First-principles data

Task: estimate the r²SCAN+U+rVV10 result for tetragonal Tl3Cu2Br2Cl5 (No. 139).
Answer: Tl 6s contribution to N(EF) in states per eV per Tl atom 0.026, Tl 6p contribution to N(EF) in states per eV per Tl atom 0.005, Cu 3d contribution to N(EF) in states per eV per Cu atom 0.35, Br 4p contribution to N(EF) in states per eV per Br atom 0.12 and Cl 3p contribution to N(EF) in states per eV per Cl atom 0.16

Q: What does r2SCAN give for tetragonal Sc5Mg2Pt2In (No. 127)?
A: The Sc 3d contribution to N(EF) in states per eV per Sc atom is 1.00, the Pt 5d contribution to N(EF) in states per eV per Pt atom is 0.074, the In 5s contribution to N(EF) in states per eV per In atom is 0.018 and the In 5p contribution to N(EF) in states per eV per In atom is 0.48.

Q: What does r2SCAN give for orthorhombic Pd4TlSb2As (No. 44)?
A: The As 4p contribution to N(EF) in states per eV per As atom is 0.40.

Q: What does r2SCAN give for tetragonal Ti4NbN4 (No. 87)?
A: The Ti 3d contribution to N(EF) in states per eV per Ti atom is 0.63, the Nb 4d contribution to N(EF) in states per eV per Nb atom is 0.88 and the N 2p contribution to N(EF) in states per eV per N atom is 0.085.

Task: estimate the r2SCAN result for Zr3TaNi2 (Fmm2).
Answer: Zr 4d contribution to N(EF) in states per eV per Zr atom 0.83, Ta 5d contribution to N(EF) in states per eV per Ta atom 1.00 and Ni 3d contribution to N(EF) in states per eV per Ni atom 0.29

Task: estimate the r2SCAN result for monoclinic Y2PdAg6 (No. 12).
Answer: Y 4d contribution to N(EF) in states per eV per Y atom 0.72, Pd 4d contribution to N(EF) in states per eV per Pd atom 0.14 and Ag 4d contribution to N(EF) in states per eV per Ag atom 0.038

Task: estimate the r2SCAN result for hexagonal Mn4GaSnC2 (No. 187).
Answer: Mn 3d contribution to N(EF) in states per eV per Mn atom 0.69, Ga 4s contribution to N(EF) in states per eV per Ga atom 0.022, Ga 4p contribution to N(EF) in states per eV per Ga atom 0.18, Sn 5s contribution to N(EF) in states per eV per Sn atom 0.10, Sn 5p contribution to N(EF) in states per eV per Sn atom 0.21 and C 2p contribution to N(EF) in states per eV per C atom 0.072

Q: What does r2SCAN give for NiPd6Ga2 (Fmmm)?
A: The Ni 3d contribution to N(EF) in states per eV per Ni atom is 1.06, the Pd 4d contribution to N(EF) in states per eV per Pd atom is 0.24, the Ga 4s contribution to N(EF) in states per eV per Ga atom is 0.086 and the Ga 4p contribution to N(EF) in states per eV per Ga atom is 0.20.